Computed values

[r2SCAN+SOC] cubic WV3 (Fm-3m, cubic), (1 1 0) surface, 6.4 Å thin film (remark: doubtful: it includes the strain energy of another functional's geometry): γ_surf = 2.9 J/m²
[HSE03] rhombohedral HgNa2K2As2 (R-3m, rhombohedral): conduction-band effective mass = 0.24 m₀
[OFR2] tetragonal MnAg2GeS4 (I-4, tetragonal), neutral V(Mn) defect, supercell size: 32 atoms: net spin magnetic moment per cell = 3.001 Bohr magnetons, maximum local spin moment = 4.269 Bohr magnetons
[PBEsol] triclinic Cd2BaK2Te4 (P-1, triclinic), Sb(Cd) defect, site fraction 1/6: substitutional energy = 1.8 eV
[PBEsol] beta-Ca3N2: ΔEf = -0.9 eV/atom [experimental value: Ca3N2 (Ia-3): formation enthalpy = -431 kJ/mol (single crystal, 298 K)]
[rev-vdW-DF2] monoclinic Bi4S3Te3 (Cm, monoclinic), neutral Te(Bi) defect (site 3 of 4), 30-atom supercell, referenced to the pure elements: defect formation enthalpy ΔHf = 1.6 eV
[r²SCAN] cubic SnCaSr (F-43m, cubic), (1 1 0) surface, 13.6 Å thin film: ionization potential (IP) = 3.3 eV
[HSE06] CuFe2Zr3, film with its surfaces parallel to the (110) planes, thickness ≈ 9 Å: density of states within about 0.2 eV of the Fermi energy = 0.552 states/eV per atom
[MACE-MPA-0 (machine-learned potential)] Hf3Se2, neutral V(Se) defect in a sheet, supercell of 20 atoms, under hafnium-rich conditions: defect formation enthalpy ΔHf = 1.4 eV
[r2SCAN+rVV10] tetragonal Pt6Mg2B (P4/mmm, tetragonal), neutral O(i) defect, 36-atom supercell, referenced to the pure elements: defect formation enthalpy ΔHf = -0.4 eV
[r2SCAN+SOC] tetragonal RhBaB (P4/nmm, tetragonal), Pd(Rh) defect, site fraction 1/8: density of states within about 0.4 eV of the Fermi energy = 0.577 states/eV per atom
[r²SCAN] rhombohedral BiCuSr (R3m, rhombohedral), (11-20) surface, 9.1 Å thin film: E_vac − E_CBM = 3.1 eV
[N12] cubic PbScBa6O2 (Fm-3m, cubic): ΔEf = -0.9 eV/atom
[GAM] WCo2Ni, (100) film, about 9 Å thick ({110} on the underlying tetragonal axes): density of states within about 0.2 eV of the Fermi energy = 1.438 states/eV per atom
[PBEsol] tetragonal Bi2Fe (I4/mcm, tetragonal): unit cell dimension a = 6.886 Å, unit-cell parameter c = 5.612 Å
[BLYP] Ni2As (Fm-3m), (111) surface, 6.2 Å film: density of states within about 0.2 eV of the Fermi energy = 0.709 states/eV per atom